DFT results

Formula	Case	Theory	Remark	Result
reaction Ru(acac)2(CO)2* → Ru(acac)2(CO)* + CO* on Ru(10-15) precovered with 5.9 CO per nm²	1.69 nm² cell, acac: acetylacetonate	rev-vdW-DF2	this method missed its lab check on clean surfaces' barriers	barrier height from the adsorbed reactant to the transition state 0.04 eV
reaction SiH3N(CH3)2* → N(CH3)2* + SiH3* on Si-terminated tetragonal MoSi2(112) precovered with 4.0 N(CH3)2 per nm²	surface cell area 1.24 nm²	r2SCAN+rVV10//rev-vdW-DF2	the same calculation in rev-vdW-DF2 missed its lab check on clean surfaces' barriers; the surface itself rearranges; DFT didn't follow the whole path	barrier height from the adsorbed reactant to the transition state 1.55 eV; E_TS − E(gas-phase reactant) 1.15 eV